amorphous InGaZnO4, O atom (bonded to 2 In and 1 Ga; 3.31 Å from the defect) at an O vacancy (charge +2; the missing O was bonded to 1 In and 2 Ga; nearest metals Ga at 1.9 Å, Ga at 2.2 Å, In at 2.3 Å, Zn at 2.8 Å and Zn at 2.9 Å) by LAK on r²SCAN geometries (remark: such values missed their lab check; a learned potential made the glass) => ¹⁷O QCC (C_Q) 4.82 MHz